Computed values

Crystal; Symmetry; Method; Result
Bi2Sb2Te3Se3; R3m; r2SCAN+rVV10; "lowest optical phonon frequency 15 cm-1; top of the phonon spectrum at Γ with the LO–TO correction applied 184 cm-1"
V4FeLi3O12; C2; r2SCAN+U; lowest optical phonon frequency 23 cm-1
Nb2DyRb3O8; P-3m1; r²SCAN; "lowest optical phonon frequency 21 cm-1; wavenumber span over which the real part of the dielectric function ε1 is negative, within 770 to 1250 cm⁻¹ 42.8 cm-1"
V3Ba2O9; P2_1; r2SCAN+U; lowest optical phonon frequency 45 cm-1
GaCa3N3; P6_3/m; r²SCAN; "lowest optical phonon frequency 135 cm-1; wavenumber span over which the real part of the dielectric function ε1 is negative, within 770 to 1250 cm⁻¹ 0 cm-1"
BiSbTeSe2; R3m; r2SCAN+rVV10; "lowest optical phonon frequency 40 cm-1; top of the phonon spectrum at Γ with the LO–TO correction applied 186 cm-1"
Mg2VWO6; P1; r2SCAN+U+rVV10; lowest optical phonon frequency 200 cm-1
Mo2GdLiO8; I-4; r2SCAN+U; lowest optical phonon frequency -101 cm-1
MgBaF4; Cmc2_1; r2SCAN+rVV10; "lowest optical phonon frequency 61 cm-1; top of the phonon spectrum at Γ with the LO–TO correction applied 593 cm-1; total width of the hyperbolic bands 381 cm-1; lowest polar phonon frequency 61 cm-1"
FeVMoO7; P-1; r2SCAN+U+rVV10; lowest optical phonon frequency 58 cm-1
Mo3Ba2O10; C2/m; r2SCAN+U; lowest optical phonon frequency 42 cm-1
MgSrF4; Cmc2_1; r2SCAN+rVV10; "lowest optical phonon frequency 62 cm-1; top of the phonon spectrum at Γ with the LO–TO correction applied 590 cm-1; total width of the hyperbolic bands 338 cm-1; lowest polar phonon frequency 62 cm-1"
MoTaCa2O6; P2_1/m; r2SCAN+U; lowest optical phonon frequency 92 cm-1
Mg3TeO6; R-3; r2SCAN+rVV10; "lowest optical phonon frequency 153 cm-1; top of the phonon spectrum at Γ with the LO–TO correction applied 816 cm-1; total width of the hyperbolic bands 186 cm-1; lowest polar phonon frequency 285 cm-1"
LaBi3Te6; P21/m; r2SCAN+rVV10; "lowest optical phonon frequency 24 cm-1; top of the phonon spectrum at Γ with the LO–TO correction applied 150 cm-1"
V2Mg2CuO8; P2_1/c; r2SCAN+U; lowest optical phonon frequency 118 cm-1
InSmS3; Pmc2_1; r2SCAN+rVV10; "lowest optical phonon frequency 72 cm-1; top of the phonon spectrum at Γ with the LO–TO correction applied 358 cm-1"
Ga2CaO4; P2_1; r2SCAN+rVV10; "lowest optical phonon frequency 76 cm-1; top of the phonon spectrum at Γ with the LO–TO correction applied 805 cm-1; total width of the hyperbolic bands 427 cm-1; lowest polar phonon frequency 76 cm-1"
Hf2Gd2O7; Fd-3m; r²SCAN; lowest optical phonon frequency 35 cm-1